First-principles data

CdSbTe2Cl (C2/m, No. 12) by HSE06 → calculated band gap 1.4 eV
Y4Au3Zn intermetallic (P4/mmm, No. 123) by PBEsol → calculated band gap 0.0 eV
Zr2SOH2Br2 (Pm) by revTPSS → calculated band gap 2.5 eV
Fr2PoCl4Br2 (I4/mmm, No. 139) by HSE12 → calculated band gap 4.1 eV
gallium vanadium oxide (Ga2V2O7) (C2/m, No. 12) by HSE06 → calculated band gap 1.0 eV
barium yttrium zinc germanide (BaYZn2Ge2), slab model of the (11-20) surface, thickness t ≈ 8 Å (ordered-cell indices) by r2SCAN → calculated band gap 0.0 eV
hafnium tantalum niobium carbide (HfTaNb2C4) (R3m, No. 160) by TM → calculated band gap 0.0 eV
L10 VRh by PBEsol → calculated band gap 0.0 eV
Ta3NbV (C2/m), (010) surface, 9.1 Å film by HSE06 → calculated band gap 0.0 eV
ordered CdS0.2Se0.4Te0.4 (Cm, No. 8) by HISS → calculated band gap 1.7 eV
AgAl5 (P-3m1), (10-10) surface, 9.9 Å film by mBEEF → calculated band gap 0.0 eV
ordered AgTe0.5SSe0.5(010) surface (Cmc21, No. 36), film thickness 8.4 Å by HISS → calculated band gap 2.6 eV
LiMn2Rh3 (P4/mmm) by optB88-vdW → calculated band gap 0.0 eV
Nb(10-10) surface (P63/mmc, No. 194), film thickness 4.7 Å by r2SCAN → calculated band gap 0.0 eV [observed: bulk Nb (phase not stated): band gap 0 eV (a metal, no gap)]
Ta3Ga2N (P4132), (001) surface, 7.0 Å film by r2SCAN → calculated band gap 0.0 eV
orthorhombic perovskite SrZrO3 (Pnma, No. 62) by DD-r2SCANH → calculated band gap 6.1 eV
Fe2CoPt intermetallic (I-4m2, No. 119), (100) slab, film thickness 3.6 Å by BEEF-vdW → calculated band gap 0.0 eV
titanium tantalum antimonide (TiTaSb) (I4/mmm, No. 139) by r2SCAN+SOC → calculated band gap 0.0 eV
ordered Hf0.5Ti0.5Se2, 2D form by SCAN → calculated band gap 0.2 eV
hafnium titanium oxide (Hf2TiO6) (P42/mnm, No. 136), (001) slab, film thickness 9.4 Å by r2SCAN+D3(BJ) → calculated band gap 3.4 eV
ordered Cd0.8Hg0.2S0.8Te0.2(010) surface (Imm2, No. 44), film thickness 8.5 Å by r2SCAN → calculated band gap 1.2 eV
Mn3Rh intermetallic (Pm-3m, No. 221), (111) slab, film thickness 4.1 Å by r2SCAN → calculated band gap 0.0 eV
Zr2PtSi2 (Immm) by r2SCAN → calculated band gap 0.0 eV
Ra2CaSeO6(110) surface (Fm-3m, No. 225), film thickness 11.7 Å by HSE06 → calculated band gap 3.1 eV
ordered In0.5Al0.5S(110) surface (C2/m, No. 12), film thickness 15.2 Å by HSE06 → calculated band gap 0.7 eV
rubidium potassium beryllium arsenide (Rb2K2BeAs2) (R-3m, No. 166) by PBEsol → calculated band gap 0.8 eV
Ca2Cu2AsSb (P-6m2), (11-20) surface, 8.6 Å film by HSE06 → calculated band gap 1.2 eV
PtSeTe (P-3m1, No. 164), 2D form, 1L by vdW-DF-C09 (remark: doubtful: so small a gap may close between the k-points) → calculated band gap 0.0 eV
Ca2IrPdZn intermetallic (Imm2, No. 44), (100) slab, film thickness 4.2 Å by optB88-vdW → calculated band gap 0.0 eV
ZnAs2F12 (P-1, No. 2) by LDA → calculated band gap 4.0 eV
Cr3Rh4 intermetallic (I4/mmm, No. 139) by rMS-RPBEl → calculated band gap 0.0 eV
Y3ScAg2 intermetallic (P4/mmm, No. 123), (110) slab, film thickness 7.5 Å by r2SCAN → calculated band gap 0.0 eV